Formula; Case; Theory; Remark; Optical dielectric constant normal to the c-axis; Electronic contribution-only relative permittivity ε_∞,33, 3 ∥ c
zinc- and germanium-codoped wurtzite GaN, with 4.17% and 4.17% of cation sites occupied, respectively; stress-free, one quasi-random Ga44Zn2Ge2N48 cell; HSE; the same calculation in r2SCAN+rVV10 missed its lab check; 5.11; 5.25
wurtzite AlN with 8.33% Sc on the cation sublattice; (0001) film at +1% biaxial strain, one quasi-random Al44Sc4N48 cell; DFT-LDA; the same calculation in r2SCAN+rVV10 missed its lab check; 4.70; 4.93
wurtzite Al0.67Sc0.33N with Hf on 4.17% of the cation sites and C on 4.17% of the anion sites; stress-free, one quasi-random Al30Sc16Hf2C2N46 cell; GGA-PBEsol; the same calculation in r2SCAN+rVV10 missed its lab check; 5.71; 6.16
wurtzite ZnO with 33.3% Ca on the cation sublattice; stress-free, one quasi-random Zn32Ca16O48 cell; DFT-LDA; the same calculation in r2SCAN+rVV10 missed its lab check; 4.18; 4.20
Si-doped wurtzite GaN with Si on 18.8% of cation sites and charge-compensating vacancies on 6.25% of cation sites; stress-free, one quasi-random Ga36Si9N48 cell; r²SCAN; the same calculation in r2SCAN+rVV10 missed its lab check; 5.04; 5.18
lithium- and hafnium-codoped wurtzite AlN, with 8.33% and 16.7% of cation sites occupied, respectively; stress-free, one quasi-random Al36Hf8Li4N48 cell; r²SCAN; the same calculation in r2SCAN+rVV10 missed its lab check; 4.74; 4.97
Ti-doped wurtzite ZnO with Ti on 2.08% of cation sites and charge-compensating vacancies on 2.08% of cation sites; stress-free, one quasi-random Zn46TiO48 cell; GGA-PBEsol; the same calculation in r2SCAN+rVV10 missed its lab check; 5.10; 5.19
magnesium- and tantalum-codoped wurtzite AlN, with 25% and 12.5% of cation sites occupied, respectively; stress-free, one quasi-random Al30Mg12Ta6N48 cell; GGA-PBEsol; the same calculation in r2SCAN+rVV10 missed its lab check; 5.19; 5.63
wurtzite Al0.75Sc0.25N with 16.7% Ga on the cation sublattice; (0001) film at -1% biaxial strain, one quasi-random Al28Sc12Ga8N48 cell; r2SCAN+rVV10; this method missed its lab check; 4.95; 5.16
charge-compensated wurtzite Al0.83Sc0.17N with 4.17% of the cation sites and 4.17% of the N sites vacant; stress-free, one quasi-random Al38Sc8N46 cell; DFT-LDA; the same calculation in r2SCAN+rVV10 missed its lab check; 5.15; 5.29
wurtzite GaN with 16.7% Gd on the cation sublattice; (0001) film at 0% biaxial strain, one quasi-random Ga40Gd8N48 cell; r2SCAN+rVV10; this method missed its lab check; 5.89; 5.98
wurtzite AlN with Zn on 16.7% of the cation sites and Zr on 16.7% of the cation sites; (0001) film at -1% biaxial strain, one quasi-random Al32Zn8Zr8N48 cell; r2SCAN+rVV10; this method missed its lab check; 5.24; 5.43
wurtzite AlN with Hf on 4.17% of the cation sites and C on 4.17% of the anion sites; stress-free, one quasi-random Al46Hf2C2N46 cell; r2SCAN+rVV10; this method missed its lab check; 4.43; 4.69
wurtzite GaN with Zn on 16.7% of the cation sites and Ti on 16.7% of the cation sites; (0001) film at -2% biaxial strain, one quasi-random Ga32Zn8Ti8N48 cell; DFT-LDA; the same calculation in r2SCAN+rVV10 missed its lab check; 6.62; 6.98
magnesium- and tin-codoped wurtzite AlN, with 25% and 25% of cation sites occupied, respectively; stress-free, one quasi-random Al24Mg12Sn12N48 cell; HSE; the same calculation in r2SCAN+rVV10 missed its lab check; 4.75; 4.93
lithium- and zirconium-codoped wurtzite GaN, with 2.08% and 4.17% of cation sites occupied, respectively; stress-free, one quasi-random Ga45Zr2LiN48 cell; r2SCAN+rVV10; this method missed its lab check; 5.52; 5.69
wurtzite Ga0.75Sc0.25N with 2.08% Gd on the cation sublattice; stress-free, one quasi-random Ga35Sc12GdN48 cell; GGA-PBEsol; the same calculation in r2SCAN+rVV10 missed its lab check; 6.23; 6.40
zinc- and tin-codoped wurtzite GaN, with 8.33% and 8.33% of cation sites occupied, respectively; stress-free, one quasi-random Ga40Zn4Sn4N48 cell; r²SCAN; the same calculation in r2SCAN+rVV10 missed its lab check; 5.72; 5.96
wurtzite ZnO with 33.3% Mg on the cation sublattice; (0001) film at -1% biaxial strain, one quasi-random Zn32Mg16O48 cell; r2SCAN+rVV10; this method missed its lab check; 3.65; 3.74
wurtzite GaN with 8.33% Y on the cation sublattice; (0001) film at -2% biaxial strain, one quasi-random Ga44Y4N48 cell; GGA-PBEsol; the same calculation in r2SCAN+rVV10 missed its lab check; 5.94; 6.25
wurtzite ZnO with Li on 25% of the cation sites and B on 25% of the cation sites; stress-free, one quasi-random Zn24Li12B12O48 cell; r2SCAN+rVV10; this method missed its lab check; 3.37; 3.41
beryllium- and germanium-codoped wurtzite AlN, with 25% and 25% of cation sites occupied, respectively; stress-free, one quasi-random Al24Be12Ge12N48 cell; DFT-LDA; the same calculation in r2SCAN+rVV10 missed its lab check; 4.94; 5.14
wurtzite AlN with 8.33% B on the cation sublattice; (0001) film at +1% biaxial strain, one quasi-random Al44B4N48 cell; r2SCAN+rVV10; this method missed its lab check; 4.30; 4.46
zinc- and tin-codoped wurtzite GaN, with 16.7% and 16.7% of cation sites occupied, respectively; stress-free, one quasi-random Ga32Zn8Sn8N48 cell; r2SCAN+rVV10; this method missed its lab check; 6.24; 6.45